| compound | symmetry | functional | result |
|---|---|---|---|
| Zn3Ca | R-3m, #166 | r2SCAN | interband contribution to ε2 at 0.5 eV 106; interband contribution to ε2 at 0.75 eV 62; interband contribution to ε2 at 1 eV 41; interband contribution to ε2 at 1.25 eV 33; interband contribution to ε2 at 1.5 eV 27; interband contribution to ε2 at 2 eV 12 |
| InPdIrY | F-43m, #216 | r2SCAN | interband contribution to ε2 at 3 eV 10; interband contribution to ε2 at 5 eV 7.5 |
| Ga4RhRu2Sc | R-3m, #166 | r2SCAN | interband contribution to ε2 at 3 eV 13; interband contribution to ε2 at 5 eV 11 |
| Al2Ga2CaSr | P-3m1, #164 | r2SCAN | interband contribution to ε2 at 3 eV 15; interband contribution to ε2 at 5 eV 5.8 |
| Rh2MgY2 | Immm, #71 | r2SCAN | interband contribution to ε2 at 0.5 eV 34; interband contribution to ε2 at 0.75 eV 45; interband contribution to ε2 at 1 eV 28; interband contribution to ε2 at 1.25 eV 18; interband contribution to ε2 at 1.5 eV 17; interband contribution to ε2 at 2 eV 16 |
| NiSrPN | P4/nmm, #129 | r2SCAN | interband contribution to ε2 at 3 eV 7.1; interband contribution to ε2 at 5 eV 3.9 |
| Al3ZnLa | I4mm, #107 | r2SCAN | interband contribution to ε2 at 3 eV 20; interband contribution to ε2 at 5 eV 8.0 |
| IrRhLa2As2O2 | P-4m2, #115 | r2SCAN | interband contribution to ε2 at 3 eV 7.8; interband contribution to ε2 at 5 eV 6.9 |
| GaRhGe2 | Cmcm, #63 | r2SCAN | interband contribution to ε2 at 3 eV 20; interband contribution to ε2 at 5 eV 14 |
| Rh3CuB2 | C2/m | r2SCAN | interband contribution to ε2 at 3 eV 13; interband contribution to ε2 at 5 eV 8.5 |
| CuSeF | Pmn21, #31 | r2SCAN | interband contribution to ε2 at 3 eV 6.9; interband contribution to ε2 at 5 eV 1.4 |
| Ga2ZnFe5 | I4/mmm, #139 | r2SCAN | interband contribution to ε2 at 3 eV 10; interband contribution to ε2 at 5 eV 7.7 |